DFT results

Compound  Space group  System  Functional  Result  observed
C15 yttrium dialuminide  -  -  DFT-r2SCAN  cell length a 7.849 angstrom  a = 7.86 Å (MgCu2 type (C15))
Al$_{4}$PAs$_{3}$  #25  substitutional C impurity at the P site, doped at 1 in 4, biaxially strained by -2.4% in the (001) plane  DFT-PBEsol  cell length a 3.889 angstrom; lattice parameter b 7.780 angstrom; c-axis lattice parameter 5.625 angstrom; average distance from the dopant site to its 4 nearest neighbors 1.986 angstrom; relative variation of the volume per atom -2.116 %  -